Experiment gives bulk GaP (zincblende, F-43m) a smallest direct gap of 2.78 eV (300 K). PBE+D3(BJ) predicts that the (110) face of 3C-gallium(III) phosphide (5.8 Å film) has a computed smallest direct gap of 0.814 eV.
When In2O3 (cubic, Ia-3) is measured, the band gap is 2.8 eV (direct). hybrid DFT (HSE06) gives corundum-type indium sesquioxide [R-3c, rhombohedral] a computed smallest direct gap of 2.770 eV.
DFT-LDA gives the (010) face of TiGeO$_4$ [Cmmm, orthorhombic] (6.4 Å film) a computed smallest direct gap of 1.686 eV.
PBE+D4 predicts that In$_2$SeS [P3m1, trigonal] has a computed smallest direct gap of 0.523 eV.
HSE06@PBE predicts that a (001)-oriented film of Na$_3$PS$_4$ (sodium thiophosphate) (about 14 Å thick (on the ordered crystal's own axes), with Te for the outermost S) has a computed smallest direct gap of 2.568 eV.
In the lab, bulk Si (Fd-3m) shows a smallest direct gap of 3.4 eV (298 K, at Γ). DFT (r2SCAN) predicts that the (111) face of c-silicon (15.7 Å film, hydrogen-capped) has a computed smallest direct gap of 2.025 eV.
PBE0@PBE predicts that the (110) face of zircon-type hafnium orthosilicate (9.4 Å film) has a computed smallest direct gap of 6.944 eV.
revPBE predicts that the (11-20) face of BaCd$_2$SbBi [P3m1, trigonal] (4.9 Å film) has a computed smallest direct gap of 1.356 eV.
PBE+D3(BJ) predicts that an ultrathin sheet of SnGeS$_4$ [I4$_1$/a, tetragonal] (2 layers) has a computed smallest direct gap of 1.407 eV.
Experimentally, bulk InN (P63mc) has a band gap of 0.7 eV (approximate). DFT (r2SCAN) predicts that the (10-10) surface of wurtzite InN [P63mc] (12.3 Å film) has a computed smallest direct gap of 0.364 eV.
DFT (PBEsol) gives the (010) face of Al$_2$PAs [Cm, monoclinic] (11.9 Å film) a computed smallest direct gap of 1.447 eV.
DFT-LDA predicts that an ultrathin sheet of WMoTe$_4$ [Cm, monoclinic] (2 layers) has a computed smallest direct gap of 1.017 eV.